Compound & Space group & System & Theory & Remark & Result \\
\hline
Σ35 (513)[11-2] symmetric tilt grain boundary in fcc Cu & - & laterally clamped tension normal to the boundary at 0 K, bicrystal with 40 sites, least width 4.4 Å, boundary spacing 12 Å, 450 eV energy cutoff, clean bicrystal length as gauge length, tension counted positive & DFT (r2SCAN) & - & σn at ε = 0% -0.2 GPa; σn at ε = 3% 5.1 GPa; σn at ε = 6% 9.4 GPa; σn at ε = 9% 12.6 GPa; σn at ε = 12% 14.8 GPa; σn at ε = 15% 16.3 GPa \\
W on Ga's site near the interface of amorphous Al2O3 on amorphous InGa3Zn2O8 & - & 0.6 Å into the amorphous InGa3Zn2O8 from interface 1, at a site bonded to 4 O & hybrid DFT (HSE06) & one site in one model; one charge is only metastable; the glass itself may hold the carrier; includes a wider rearrangement of the stack; a lower state of another sort isn't counted; not converged with the cell's size; includes rebonding & unrelaxed trap level (+2 → +3, initial-state geometry) above the valence band top of amorphous InGa₃Zn₂O₈ 1.72 eV; lattice relaxation energy following the vertical +2 → +3 transition 1.79 eV; configuration coordinate displacement ΔQ for the +3/+2 transition 7.3 amu^½ Å \\
reaction Cu(acac)2* → Cu(acac)* + acac* on Al/Cu-terminated θ-CuAl2(101) & - & acac: acetylacetonate & rev-vdW-DF2 & this method puts whole depositions too far uphill & energy of reaction with all species adsorbed separately -0.45 eV \\
amorphous Ga-Zn mixed oxide with a molar Ga-to-Zn ratio of 1:5 & - & Zn atom (bonded to 4 O; 2.53 Å from the defect) at an O vacancy (charge +2; the missing O was bonded to 4 Zn; nearest metals Zn at 2.1 Å, Zn at 2.4 Å, Zn at 2.5 Å, Zn at 2.5 Å and Zn at 3.0 Å) & HSE06 on r2SCAN geometries & such values missed their lab check; a learned potential made the glass & ⁶⁷Zn quadrupolar coupling constant C_Q -31.1 MHz \\
amorphous Ga-Zn mixed oxide with a molar Ga-to-Zn ratio of 5:1 & - & O atom (of a hydroxyl; neighbours Ga at 1.87 Å (which has 4 O), Ga at 1.91 Å (4 O); H at 1.009 Å; 1.01 Å from the defect) at interstitial H (charge +1; as a hydroxyl; nearest metals Ga at 2.4 Å, Ga at 2.5 Å, Ga at 2.5 Å, Zn at 3.0 Å and Ga at 3.1 Å) & HSE06 ΔSCF on r2SCAN geometries & a learned potential made the glass; without the cell's charged background, about 0.2 eV higher per unit of positive charge & EB(O 1s) − ⟨EB(O 1s, defect-free film)⟩ 1.93 eV \\
Pb substitutional at the Mo site of freestanding single-layer 2H-MoS₂ & - & - & r2SCAN+rVV10 & such values missed their lab check & double acceptor level (-1/-2) above Ev 1.88 eV; double acceptor level (-1/-2) below Ec -0.11 eV; CTL (-1/-2) w.r.t. vacuum -4.28 eV \\
gallium nitride & - & gallium-site osmium (Os_Ga), charge +3, spin 1, about C3v symmetry, nucleus: Ga with 4 N at 1.91 to 2.07 Å, 3.27 Å from the atom with the most spin, mean of 6 alike & hybrid DFT (HSE06) & the isotropic part lacks core polarization & isotropic hyperfine parameter a(⁶⁹Ga) 15.0 MHz; axial hyperfine coupling constant b of ⁶⁹Ga (with A∥ = a + 2b) 3.66 MHz \\
MgZnO2 (Pmc21) with In on 12.5% of the Mg sites (2.6×10²¹ cm⁻³) & - & ordered alloy, periodic array of neutral dopants, at the undoped r2SCAN lattice, no spin-orbit coupling & DFT (r2SCAN) & the same calculation in HSE06 missed its lab check & calculated energy gap change of the dopant-free host with an equal number of excess electrons in a homogeneous neutralizing background -0.062 eV; blue shift of the absorption edge of the undoped host at the same electron concentration in jellium 1.539 eV; optical effective mass m*_opt of the dopant-free host with as many extra electrons and a uniform neutralizing background 0.599 m₀; bare plasma energy of the jellium-doped host at the same electron density 2.47 eV \\
clean Mo(110) & - & band of the symmetric C-H stretch of CH2 bonded to C and three Mo (one mode per cell) at the reacting site before the step Et* + H* → C2H6 (earlier: C2H6 dissociates at a bond to H), in-plane cell area of 1.1 nm² & DFT (PBEsol) & not checked against measurements & IR intensity per cell with the field normal to the surface 0.2 km/mol \\
amorphous Ga-Zn mixed oxide with a molar Ga-to-Zn ratio of 1:2 & - & O atom (bonded to 4 Zn; 3.13 Å from the defect) at interstitial H (charge -1; as a hydroxyl; nearest metals Zn at 2.3 Å, Zn at 2.4 Å, Zn at 2.4 Å, Zn at 2.7 Å and Ga at 2.9 Å) & DFT (r2SCAN) & such values missed their lab check; a learned potential made the glass; it may ionize in a larger cell; metals trap two of the electrons, and in HSE06 such forms are almost never as stable as charge +1; includes a lasting rearrangement of the glass & ¹⁷O quadrupole coupling C_Q (eQV_zz/h) 2.13 MHz; ηQ 0.83 \\
a single W adatom on Rh(111) with a quarter monolayer of C & - & - & r2SCAN+rVV10 & not checked against measurements; the adatom is metastable, as it's lower once it enters or rearranges the surface; it may sink or react before it hops; the program warned about an electronic state; the slab's magnetism may be an artefact; the added element's arrangement is assumed & Ea for hopping along the fast-diffusion direction 1.230 eV \\
α-cristobalite SiO₂(101) with a single-silanol density of 4.9 nm⁻² & - & band of the antisymmetric N-H stretch of weakly hydrogen-bonded NH2 bonded to N (one mode per cell) at the reacting site after the step O-MoCl4* + N2H4 → O-MoCl3(NHNH2)* + HCl (earlier: MoCl5 binds at O-H and loses Cl as HCl), in-plane cell area of 1.6 nm² & DFT (PBEsol) & the product may have lower forms & avg. bond length (stretching bonds) 1.024 Å \\
Si(001)-(2×1) slab with the remaining surface sites passivated by hydrogen & - & band of the wag of GeH2 bonded to two Ge (mixed with the bend of SiH bonded to Ge and two Si; one mode per cell) at the reacting site after the step Ge2H6(g) → Ge2H5* + H* (at the two atoms of one dimer (bare Si and bare Ge)), in-plane cell area of 2.4 nm² & rev-vdW-DF2 & the product may have lower forms & harmonic wavenumber 579 cm-1 \\
reaction ScCp2Cl* → ScCpCl* + (Cp)* on Al/Sc-terminated Al3Sc(111) precovered with 6.9 CH3 per nm² & - & in-plane cell area 2.03 nm² & RPBE//rev-vdW-DF2 & the barrier may be far too high, as the path may not begin at the reactant's lowest pose; DFT didn't follow the whole path; the reactant is unbound in this method, so this means little & forward activation barrier from the adsorbed reactant 2.78 eV \\
amorphous multicomponent oxide with In, Ga and Zn cations in a mole ratio of 1:1:4 & - & Zn atom (with a share of the trapped electrons; neighbours O at 1.87, 2.00 and 2.49 Å; nearest metal Zn at 2.48 Å; 1.58 Å from the defect) at an O vacancy with one H 3.8 Å away (charge -1; as H on metal; the missing O was bonded to 1 In, 1 Ga and 2 Zn; the metals nearest to the vacant site are Zn at 1.6 Å, In at 1.6 Å, Zn at 2.1 Å, Zn at 2.4 Å and Ga at 2.9 Å) & LAK on r2SCAN geometries & such values missed their lab check; a learned potential made the glass; it may ionize in a larger cell; metals trap two of the electrons, and in HSE06 such forms are almost never as stable as charge +1 & ⁶⁷Zn quadrupolar coupling constant C_Q 40.4 MHz; ηQ 0.50 \\
cubic ordered ZnSe₀.₂₅S₀.₇₅ & P4̄3m & zinc-site gadolinium (Gd_Zn), ordered alloy, chemical potentials referenced to the elemental phases & hybrid DFT (HSE06) & the guest's 4f shell is frozen; not checked against measurements & formation energy ΔEf with the Fermi level at the center of the bandgap -1.63 eV; favored charge state for the Fermi level at the gap center 1 e; E_f(q = +1, EF = E_VBM) -3.15 eV \\
monoclinic hafnium oxide & - & nitrogen-indium pair (N_O–In_Hf), charge -1, spin 1/2, on the O site with 3 Hf at a mean 2.08 Å, about C1 symmetry, nucleus: O with 3 Hf at 2.04 to 2.15 Å, 2.77 Å from the atom with the most spin & PBEsol on HSE06 geometries & this charge is never the stable one & ¹⁷O isotropic hyperfine coupling constant -11.5 MHz; anisotropic part b of the ¹⁷O hyperfine interaction (A∥ = a_iso + 2b) -7.42 MHz; ¹⁷O quadrupolar coupling constant CQ 0.84 MHz; ∫(ρ↑ − ρ↓) dV over the atom's Voronoi cell 0.047 electrons \\
gas-phase dissociative ionization e⁻ + Se(NH2)(NHtBu) → Se(NHtBu)⁺ + NH2 + 2 e⁻ & - & - & ωB97M-V//ωB97X-D3(BJ) & not checked against measurements & minimum energy thermochemically required for the reaction at 0 K 9.99 eV \\
aqueous Si–Si hydrolysis of the silicon model cluster SiH(SiH₃)₂–SiH₃ & - & no-adduct direct mechanism, +1 explicit H2O, neat water & ωB97M-V/C-PCM//B3LYP-D4 & this method missed its lab check; a structure keeps a stray imaginary mode & activation free energy at 25 °C (largest rise from the reactants or any earlier minimum) 166.1 kJ/mol; log10 of the Eyring rate constant per bond (s⁻¹) in pure water at 25 °C -16.3 \\
clean NiSi(010) (Pnma setting, b the shortest axis) & - & surface Ni atom (bonded to 4 Si, and to C and Pt of the adsorbate; 0.3 Å above the adsorbate-free surface's top heavy atom) beside reacted Pt(MeCp)Me3 (split into C2H6Pt (on Ni and Si), C6H7 (on Ni and Si) and CH3 (on Si)), 0.89 nm⁻² coverage & r2SCAN ΔSCF on r2SCAN+rVV10 geometries & its lab check passed, but had no case like this; the thin slab distorts; the surface is metastable, as it has a lower form; other products may be lower & Ni 2p3/2 BE shift from the substrate signal -0.87 eV; Ni 2p3/2 CLS in the initial-state approximation, relative to the substrate peak -0.85 eV; ΔBE_final(Ni 2p3/2) vs. substrate peak -0.02 eV \\
tausonite (strontium titanate) & - & strontium-site potassium (K_Sr) & DD-RSH-CAM & the perfect host is probably unstable at 0 K; this charge state isn't settled & distance between K and its nearest neighbor O in the +1 charge state 2.74 Å; displacement of K from the lattice site in charge state +1 0.02 Å \\
4H-silicon carbide & P6₃mc & germanium-aluminum pair (Ge_Si–Al_Si), 4H polytype, charge 0, spin 1/2, on the hexagonal site of Si and the hexagonal site of Si, about C1 symmetry, nucleus: C with 4 Si at 1.89 to 1.90 Å, 3.0 Å from the atom with the most spin & DD-PBE0 on HSE06 geometries & probably depends on the cell's size & A_iso(¹³C) 5.30 MHz; ¹³C anisotropic hyperfine parameter b (A∥ = a + 2b) 8.21 MHz; ∫(ρ↑ − ρ↓) dV over the atom's Voronoi cell 0.073 electrons \\
reaction of TiCl₃F with HCl to form TiCl₄ and HF in the gas phase & - & - & transition-state theory with Eckart tunneling on PW6B95-D3(BJ)//ωB97X-D3(BJ) & the same calculation in ωB97M-V missed its lab check on rates & base-10 logarithm of the limiting high-pressure rate constant k∞ in cm³ molecule⁻¹ s⁻¹ at 100 °C -21.4; base-10 logarithm of the limiting high-pressure rate constant k∞ in cm³ molecule⁻¹ s⁻¹ at 200 °C -19.7; base-10 logarithm of the limiting high-pressure rate constant k∞ in cm³ molecule⁻¹ s⁻¹ at 300 °C -18.5; base-10 logarithm of the limiting high-pressure rate constant k∞ in cm³ molecule⁻¹ s⁻¹ at 400 °C -17.7 \\
amorphous In-Zn mixed oxide with a molar In-to-Zn ratio of 5:1 & - & O atom (neighbours In at 2.04 Å (which has 6 O), In at 2.09 Å (6 O), In at 2.09 Å (5 O)), pristine structure from quench run 5, 1 eV line broadening, absolute energy scale set by the measured peak of ZnO & r2SCAN with half a core hole & not checked against measurements; a learned potential made the glass & O K-edge absorption cross section at the 1st of 4 peaks 0.99 Mb; O K-edge absorption cross section at the 2nd of 4 peaks 0.79 Mb; O K-edge XAS peak height (absolute cross section, 3rd of 4 peaks) 0.86 Mb; σ_peak (O K-edge, peak 4 of 4) 0.62 Mb \\